Calculated properties

Compound & Case & Method & Tensile stress at 0% strain [GPa] & Tensile stress at 3% strain [GPa] & Tensile stress at 6% strain [GPa] & Tensile stress at 9% strain [GPa] & Tensile stress at 12% strain [GPa] & Tensile stress at 15% strain [GPa] \\
\hline
Bi substituting for Al at the Σ5 (210)[001] symmetric tilt grain boundary in fcc Al & one Bi atom per 0.18 nm² of boundary, pulled along its normal at 0 K with the lateral lattice held, 32-site bicrystal 4.0 Å across at its narrowest with boundaries 15 Å apart, strain counted from the clean bicrystal's length, tension positive & RPBE & -5.6 & -2.2 & 0.8 & 2.7 & 4.0 & 4.9 \\